First-principles data

| Formula | System | Theory | Remark | Change on doping in the vacuum-level step (face near the dopants minus far face) [eV] |
|---|---|---|---|---|
| free-standing (101) slab of tetragonal (P42/nmc) ZrO2 with 6 cation layers | indexed on a 3.6 × 3.6 × 5.2 Å cell, with 2 H2O taken up on each face, doped with 1 Al for Zr and 1 interstitial H per 45 Å² cell, dopants in the outermost cation layer | r2SCAN on r2SCAN+rVV10 geometries | not checked against measurements; sensitive to the arrangement of H | 0.29 |